Compound, Symmetry, System, experiment, Theory, Remark, Result
Hf2NbC3, "P-3m1, No. 164", "neutral V_C center (next to 3 Hf and 3 Nb), 24-atom host supercell, chemical potentials taken from the elemental phases", -, LAK, doubtful: it includes the strain energy of another functional's geometry, ΔE_f 1.2 eV
La2Pt2In, P4/mbm, "Pb substituting for In, 1 in 6", -, r²SCAN-L, -, electronic density of states near the Fermi level (within about 0.4 eV) 0.630 states/eV per atom
Pd3CuZn(010) surface, "Cmcm, No. 63", slab thickness = 8.3 Å, -, GAM, -, work function φ 4.7 eV
rock-salt HfN, "Fm-3m, No. 225", "Li_Hf center, 6.25% Li doping", -, M06-SX, -, electronic density of states near the Fermi level (within about 0.4 eV) 0.222 states/eV per atom
CdHg3Te4, "I-42m, No. 121", "neutral V_Hg center (site 1 of 2), 32-atom host supercell, chemical potentials taken from the elemental phases", -, DFT-PBEsol, doubtful, ΔE_f 1.5 eV
Ag2HgI4(101) surface, "I-42m, No. 121", slab thickness = 22.6 Å, -, DFT-HSE06, -, mean nearest-neighbor separation 2.813 Å; film thickness (nucleus to nucleus) 22.20 Å; minimum nearest-neighbour distance 2.755 Å
AgAs2, "P21/c, No. 14", "Cu_Ag center, 1 in every 8 substituted", -, r²SCAN-L, doubtful: it includes the strain energy of another functional's geometry, energy of substitution 0.0 eV
Ca2Pt3AuGe4, P-4m2, "neutral Au interstitial, 30-atom cell", -, DFT-r2SCAN, -, maximum change in position of a host atom 0.504 Å
NiTeO4, "P21/c, No. 14", "N_O center (next to 2 Ni and 1 Te), 1 in every 24 substituted", -, PBE0-1/3, -, calculated largest energy gap near the Fermi level 4.208 eV; calculated energy gap between occupied and unoccupied states 4.208 eV; total spin moment m_s of the cell 1 μB; maximum local spin moment 1.789 μB
Ga2Al2As3Sb, Cm, "Te substituting for Sb (site 2 of 2), 1 in 6", -, DFT-PBEsol, -, energy of substitution 0.2 eV
Ag2Cr3TaS8, "P2/m, No. 10", "neutral H_i center, 28-atom host supercell, chemical potentials taken from the elemental phases", -, DFT-HSE06, not the ground state; doubtful: it includes the strain energy of another functional's geometry, ΔE_f 2.3 eV
Ta2W3Mo4, P-3m1, -, -, PBEsol+DMFT, -, maximum dynamically screened moment of a d shell in the paramagnetic state 0.042 μB; maximum short-time (τ = 0) d-shell moment 1.715 μB
Zr2Ti3Si4, "P21/c, No. 14", -, -, DFT-r2SCAN, -, ΔH_f -1.0 eV per atom
VCl2I, "Amm2, No. 38", "neutral I_i center, 32-atom host supercell, chemical potentials taken from the elemental phases", -, r²SCAN+D3(BJ), -, ΔE_f 1.4 eV
AlB5N6, C2, "(100) surface, 7.9 Å film", -, HISS, -, calculated VBM–CBM gap 4.3 eV
W2Ir9Pt, P4/mmm, "neutral Ir vacancy (site 4 of 4), 48-atom cell", -, DFT-PBEsol, -, electronic density of states near the Fermi level (within about 0.4 eV) 0.697 states/eV per atom
GeTe, R-3m, "sheet, 4 layers", "GeTe (R3m): work function 4.8 eV (2e+20 carriers per cm³, p-type, from Al-Al2O3-GeTe junction, tunnelling)", rVV10, doubtful, work function φ 4.4 eV
MgAgCl3(10-10) surface, "P-31m, No. 162", slab thickness = 17.0 Å, -, DFT (LDA), -, ionisation energy 7.4 eV
CrPd4Au4, "I4/mmm, No. 139", -, -, AM05, not the ground state, electronic density of states near the Fermi level (within about 0.2 eV) 0.716 states/eV per atom; spin polarization around the Fermi energy 47.58 %; maximum local spin moment 3.230 μB
FeCo5Al4(110) surface, "P4/mmm, No. 123", slab thickness = 6.0 Å, -, DFT-PBEsol, -, work function φ 4.9 eV
InSnVBr6, "P312, No. 149", -, -, DFT-HSE06, -, calculated largest energy gap near the Fermi level 2.186 eV; calculated energy gap between occupied and unoccupied states 0.530 eV; maximum local spin moment 2.572 μB
LaFAt2, R3m, "Cl substituting for At (site 1 of 2), 1 in 14", -, DFT-r2SCAN, -, calculated largest energy gap near the Fermi level 2.527 eV; calculated energy gap between occupied and unoccupied states 2.527 eV
HfTa5Mo4(110) surface, "P4/mmm, No. 123", slab thickness = 9.1 Å, -, HSE12, -, calculated VBM–CBM gap 0.0 eV
B19 NbPt(100) surface, -, slab thickness = 6.9 Å, "bulk NbPt (phase not stated): band gap 0 eV (a metal, no gap)", GAM, -, calculated VBM–CBM gap 0.0 eV
Ca2Nb2O7, "C2/m, No. 12", -, -, DFT-PBEsol, -, B_0 92 GPa
VSnS3Te, "P3m1, No. 156", "neutral v_S center (site 1 of 3), 24-atom host supercell, chemical potentials taken from the elemental phases", -, HSE06+D3(BJ), doubtful: it includes the strain energy of another functional's geometry, ΔE_f 3.4 eV
CdHgZn2S4, "I-4, No. 82", -, -, DFT-PBEsol, -, V/N 22 Å³/atom
macedonite (PbTiO3), -, "Fe_Pb center, 1 in every 8 substituted", -, DFT-r2SCAN, -, "a 3.841 Å; length of lattice vector c 4.487 Å; doped-site bond distance d_avg, averaged over the 8 nearest neighbours 2.480 Å; relative change in mean atomic volume -0.050 %"
LaInZnSe3, "P21/m, No. 11", -, -, DFT-HSE06, -, calculated VBM–CBM gap 1.7 eV
Sr2Ni3, Immm, -, -, DFT-PBEsol, -, B_0 60 GPa
Fe3Co2PtNi6, P3m1, -, -, DFT-PBEsol, -, electronic density of states near the Fermi level (within about 0.4 eV) 1.225 states/eV per atom; spin polarization around the Fermi energy -52.87 %; Hill shear modulus 69.46 GPa; VRH Young's modulus 188.8 GPa; second-order elastic constant C11 387.9 GPa; second-order elastic constant C12 166.2 GPa
TaS2, -, "N_S center in a sheet, 12.5% N doping", -, DFT-r2SCAN, -, electronic density of states near the Fermi level (within about 0.4 eV) 0.375 states/eV per atom